- low-density amorphous structure of InGaZnO4 at 5.24 grams per cubic centimetre, O atom (neighbours Ga at 1.87 Å (which has 4 O), Ga at 1.90 Å (4 O), In at 2.23 Å (6 O)), defect-free, melt-quenched sample 1, broadened by 1 eV, energy scale aligned to the experimental peak of ZnO: LAK with a full core hole on r2SCAN geometries (remark: such values missed their lab check; a learned potential made the glass) O K-edge absorption threshold (taken at a cross-section of 0.25 Mb) 532.42 eV, O K-edge absorption centroid position in the 528–548 eV window 538.13 eV, O K-edge XAS peak position (1st of 3 peaks) 534.5 eV, O K-edge XAS peak position (peak 2 of 3) 540.9 eV, energy position of peak 3 of 3 in the O K-edge absorption spectrum 545.0 eV
- amorphous indium gallium zinc oxide with an atomic ratio of In:Ga:Zn = 4:1:1, O atom (neighbours In at 2.06 Å (which has 5 O), In at 2.12 Å (5 O), In at 2.14 Å (5 O); 2.24 Å from the defect) at an O vacancy (charge +2; the missing O was bonded to 4 In; nearest metals In at 2.3 Å, In at 2.3 Å, In at 2.5 Å, In at 2.6 Å and Ga at 3.7 Å), broadened by 1 eV, energy scale aligned to the experimental peak of ZnO: r2SCAN with half a core hole (remark: such values missed their lab check; a learned potential made the glass) O K-edge absorption threshold (taken at a cross-section of 0.25 Mb) 530.92 eV, O K-edge absorption centroid position in the 528–548 eV window 538.37 eV, O K-edge XAS peak position (1st of 3 peaks) 532.7 eV, O K-edge XAS peak position (peak 2 of 3) 536.1 eV, energy position of peak 3 of 3 in the O K-edge absorption spectrum 541.1 eV
- amorphous indium gallium zinc oxide with an atomic ratio of In:Ga:Zn = 3:1:1, O atom (of those within 4 Å) whose 1s level changes most at an O vacancy (charge +2): LAK with a full core hole on r2SCAN geometries (remark: such values missed their lab check; a learned potential made the glass; some sites aren't minima in HSE06; some sites include a lasting rearrangement of the glass) arithmetic mean of the oxygen K-edge onsets of 16 sites (defined at 0.25 Mb, 1 eV spectral broadening, energy axis calibrated with the measured ZnO peak) 531.65 eV, onset energy E_onset of the O K absorption edge at 0.25 Mb (smallest of 16 site values, 1 eV broadening, calibrated against the measured ZnO peak) 530.84 eV, 16-site maximum of the O K-shell photoabsorption threshold Eth (0.25 Mb crossing, 1 eV smearing, calibrated to the experimental ZnO peak position) 532.66 eV, 1σ(E_onset) for O K-edge absorption over 16 sites 0.51 eV, average O K-edge NEXAFS onset energy (3 sites each bonded to 2 In and 1 Ga, 0.25 Mb cross-section criterion, 1 eV broadening, aligned using the experimental ZnO peak) 531.48 eV, mean O K-edge absorption onset over the 3 sites bonded to 3 In (cross-section threshold 0.25 Mb, 1 eV broadening, calibrated to the measured ZnO peak) 531.16 eV